{"compound": "otherwise H-covered Si(001)-2×1", "system": "band of the symmetric C-H stretch of CH3 bonded to Ge (one mode per cell) at the reacting site after the step SiH3CH3(g) → SiH3* + CH3* (at the two atoms of one dimer (bare Ge and bare Ge)), 2.4 nm² cell", "method": "DFT-PBEsol", "remark": "the product may have lower forms", "harmonic frequency ω [cm-1]": 2961}